First-principles data

In3SnBr5 [P212121] | r²SCAN+rVV10 shifted to the HSE06 gap | calculated onset above band gap: 0.13 eV | onset of direct absorption at 10 per μm: 2.92 eV | direct absorption at 589 nm: 0.00 per μm | efficiency of an ideal solar cell 0.5 μm thick by direct absorption: 7.2 %
monoclinic Ca3Ga2Sb4 [C2/c] | r²SCAN+rVV10 shifted to the HSE06 gap | calculated onset above band gap: 0.99 eV | onset of direct absorption at 10 per μm: 1.82 eV | direct absorption at 589 nm: 17 per μm | efficiency of an ideal solar cell 0.5 μm thick by direct absorption: 2.6 %
rhombohedral Li4TbHo3Te8 [R-3m] | r²SCAN+rVV10 shifted to the HSE06 gap (remark: 4f levels left out) | calculated onset above band gap: 1.25 eV | onset of direct absorption at 10 per μm: 2.88 eV | direct absorption at 589 nm: 0.014 per μm | efficiency of an ideal solar cell 0.5 μm thick by direct absorption: 3.9 %
monoclinic Fr4AmO5 [C2] | r²SCAN shifted to the HSE06 gap | calculated onset above band gap: 0.09 eV | onset of direct absorption at 10 per μm: 3.88 eV | direct absorption at 589 nm: 0.00 per μm | efficiency of an ideal solar cell 0.5 μm thick by direct absorption: 9.5 %
triclinic RbSiSe3 [P-1] | r²SCAN+rVV10 shifted to the HSE06 gap | calculated onset above band gap: 0.19 eV | onset of direct absorption at 10 per μm: 2.68 eV | direct absorption at 589 nm: 0.00 per μm | efficiency of an ideal solar cell 0.5 μm thick by direct absorption: 10.5 %
CaMg2Sb2 [P-3m1] | r²SCAN+rVV10 shifted to the HSE06 gap | calculated onset above band gap: 1.16 eV | onset of direct absorption at 10 per μm: 2.65 eV | direct absorption at 589 nm: 0.00 per μm | efficiency of an ideal solar cell 0.5 μm thick by direct absorption: 6.3 %
RbMgMnTe3 [P21/m] | r²SCAN+rVV10 shifted to the HSE06 gap | calculated onset above band gap: 0.37 eV | onset of direct absorption at 10 per μm: 0.99 eV | direct absorption at 589 nm: 8.6 per μm | efficiency of an ideal solar cell 0.5 μm thick by direct absorption: 7.7 %
Ga2Po5 [I4/m] | r²SCAN shifted to the HSE06 gap + SOC | calculated onset above band gap: 0.08 eV | onset of direct absorption at 10 per μm: 0.99 eV | direct absorption at 589 nm: 59 per μm | efficiency of an ideal solar cell 0.5 μm thick by direct absorption: 18.8 %
triclinic C14H14Mn2N2O16P2 [P-1] | r²SCAN+rVV10 shifted to the HSE06 gap | calculated onset above band gap: 2.20 eV | onset of direct absorption at 10 per μm: 5.29 eV | direct absorption at 589 nm: 0.49 per μm | efficiency of an ideal solar cell 0.5 μm thick by direct absorption: 5.9 %
monoclinic Na2Ni2MnO6 [C2/m] | r²SCAN+U shifted to the HSE06 gap | calculated onset above band gap: 0.13 eV | onset of direct absorption at 10 per μm: 3.60 eV | direct absorption at 589 nm: 0.00 per μm | efficiency of an ideal solar cell 0.5 μm thick by direct absorption: 11.2 %
monoclinic CsIn5Br6 [C2/m] | r²SCAN+rVV10 shifted to the HSE06 gap | calculated onset above band gap: 0.26 eV | onset of direct absorption at 10 per μm: 3.04 eV | direct absorption at 589 nm: 0.00 per μm | efficiency of an ideal solar cell 0.5 μm thick by direct absorption: 13.5 %
Na2AgPdO4 [P2/m] | r²SCAN shifted to the HSE06 gap | calculated onset above band gap: 0.09 eV | onset of direct absorption at 10 per μm: 2.05 eV